DFT results

free-standing HfO2 slab (parent phase: tetragonal P42/nmc, orientation: (101), cation layers: 5), indexed on a 3.6 × 3.6 × 5.2 Å cell, with 6 H2O taken up on each face per 45 Å² cell
functional: one-shot HSE06 on r2SCAN+rVV10 orbitals and geometries
remark: this method missed its lab check; some molecules are loosely bound and turn easily; sensitive to the arrangement of H; the k-mesh can miss a band edge
ionisation energy from the bulk band edge (mean of both faces): 6.35 eV